With DFT (PBEsol), we obtain for TiCo$_{2}$Be (space group Fm$\bar{3}$m, #225) (+2.25% (110) biaxial strain) a mean Fermi velocity of 3.243 10⁵ m/s, an energy relative to the unstrained cell of 11.67 meV/atom and a mean in-plane stress, positive in tension of 7.885 GPa.
With DFT-LDA, we obtain for Au$_{3}$Sn (space group Pm$\bar{3}$m, #221) (remark: doubtful) a mean Fermi velocity of 9.141 10⁵ m/s.
With DFT (PBEsol), we obtain for indium bismuthide (InBi) (space group P4/nmm, #129) ([001] axis strained uniaxially by -1.2%) a mean Fermi velocity of 6.673 10⁵ m/s, an energy relative to the unstrained cell of 0.521 meV/atom and a uniaxial stress, positive in tension of -0.239 GPa.
Calculations on rock-salt tantalum nitride with r2SCAN+SOC yield a mean Fermi velocity of 10.10 10⁵ m/s.
Calculations on L12 PdPt$_{3}$ with DFT (PBEsol) (remark: doubtful) yield a mean Fermi velocity of 2.929 10⁵ m/s.
Calculations on 4H-silver (space group P6$_{3}$/mmc, #194) (initial symmetry P63/mmc) with r2SCAN meta-GGA (remark: doubtful) yield a mean Fermi velocity of 14.50 10⁵ m/s.
Calculations on PbCuOS (space group Pmmm, #47) with LDA+U yield a mean Fermi velocity of 4.705 10⁵ m/s.
Calculations on BiSi$_{3}$ (space group Im$\bar{3}$m, #229) (+2% (001) biaxial strain) with rSCAN (remark: doubtful) yield a mean Fermi velocity of 9.270 10⁵ m/s.
With DFT-LDA, we obtain for TiGa$_{3}$ (space group Pm$\bar{3}$m, #221) (remark: doubtful) a mean Fermi velocity of 5.528 10⁵ m/s.
Calculations on Cu$_{3}$Sn (space group P$\bar{6}$m2, #187) (constrained to the Au$_{3}$Sn lattice) with r2SCAN meta-GGA (remark: doubtful) yield a mean Fermi velocity of 10.27 10⁵ m/s.
With PW91, we obtain for CsCl-type TiFe (P = 4 GPa) a mean Fermi velocity of 4.217 10⁵ m/s, a Drude plasma energy (mean over directions) of 3.812 eV and a resistivity times mean free path, ρλ (mean over directions) of 18.95 10⁻¹⁶ Ω m².
Calculations on NiAs-type chromium arsenide with WC (remark: doubtful) yield a mean Fermi velocity of 3.815 10⁵ m/s.
With DFT (PBE), we obtain for ZrAl$_{2}$Sn (space group Pmm2, #25) (remark: doubtful) a mean Fermi velocity of 4.814 10⁵ m/s.
Calculations on tantalum diarsenide (TaAs$_{2}$) (space group I4/mmm, #139) with vdW-DF-C09 (remark: doubtful) yield a mean Fermi velocity of 8.816 10⁵ m/s.
Calculations on PtNiO$_{2}$ (space group R$\bar{3}$m, #166) with SCAN (remark: not the ground state; doubtful) yield a mean Fermi velocity of 4.771 10⁵ m/s.
With DFT (PBE), we obtain for ordered Si$_{0.5}$Sn$_{0.5}$ (space group Pm$\bar{3}$m, #221) a mean Fermi velocity of 13.70 10⁵ m/s.
Calculations on NiCuSnBi (space group P3m1, #156) with DFT (PBE) (remark: doubtful) yield a mean Fermi velocity of 7.727 10⁵ m/s.
With DFT-LDA, we obtain for hcp gold (space group P6$_{3}$/mmc, #194) a mean Fermi velocity of 12.24 10⁵ m/s.
With DFT (PBE), we obtain for hafnium nitride (HfN) (space group P$\bar{6}$m2, #187) (P = 5 GPa) (remark: doubtful) a mean Fermi velocity of 3.519 10⁵ m/s.
Calculations on NiGaZn$_{2}$ (space group P4/mmm, #123) (+0.5% (001) biaxial strain) with DFT (PBE) (remark: doubtful) yield a mean Fermi velocity of 6.854 10⁵ m/s and an energy relative to the unstrained cell of 0.092 meV/atom.
Calculations on MgLa3 (space group Pm-3m) with DFT (PBE) (remark: doubtful) yield a mean Fermi velocity of 3.498 10⁵ m/s.
Calculations on Sn$_{3}$Al (space group P4/mmm, #123) (constrained to the In$_{3}$Al lattice) with r2SCAN meta-GGA (remark: doubtful) yield a mean Fermi velocity of 10.75 10⁵ m/s.
With DFT (PBEsol), we obtain for L12 LuAl3 (space group Pm-3m) (remark: doubtful) a mean Fermi velocity of 7.365 10⁵ m/s.
With PBE+D3(BJ), we obtain for CuSnO2 (space group P4mm) (-3.6% biaxial strain in the (001) plane, other dimensions held) (remark: doubtful) a mean Fermi velocity of 4.597 10⁵ m/s.
Measurements on MnTe (NiAs type, P63/mmc) at ambient pressure find an ordered moment of 5 μB (for Mn). Calculations on manganese telluride (MnTe) (space group P6$_{3}$/mmc, #194) (P = 6 GPa) with DFT (PBEsol) yield a mean Fermi velocity of 2.542 10⁵ m/s and a largest spin moment on one atom of 3.059 μB.
Calculations on SnGe (space group Fm-3m) with PW91 (remark: doubtful) yield a mean Fermi velocity of 13.39 10⁵ m/s.
With DFT (PBE), we obtain for tellurium (Te) (space group C2/m, #12) a mean Fermi velocity of 6.325 10⁵ m/s.
With DFT (PBE), we obtain for MnFePtNi (space group Pmmm, #47) (remark: doubtful) a mean Fermi velocity of 2.836 10⁵ m/s.
With DFT-LDA, we obtain for PdTe2 (space group P-3m1) (remark: doubtful) a mean Fermi velocity of 6.087 10⁵ m/s.
With PW91, we obtain for CeMg (space group Pm-3m) (+1.6% uniaxial strain along [001]) a mean Fermi velocity of 0.807 10⁵ m/s, an energy relative to the unstrained cell of 0.486 meV/atom and a uniaxial stress, positive in tension of 0.320 GPa.
With r2SCAN meta-GGA, we obtain for AuAgAl (space group R3m, #160) (remark: doubtful) a mean Fermi velocity of 10.10 10⁵ m/s.
With DFT (PBEsol), we obtain for InNi$_{3}$ (space group I4/mmm, #139) a mean Fermi velocity of 2.395 10⁵ m/s, a Drude plasma energy (mean over directions) of 4.333 eV, a Drude plasma energy (in the basal plane) of 3.925 eV, a Drude plasma energy (along c) of 5.052 eV, a resistivity times mean free path, ρλ (mean over directions) of 9.183 10⁻¹⁶ Ω m² and a resistivity times mean free path, ρλ (in the basal plane) of 11.12 10⁻¹⁶ Ω m².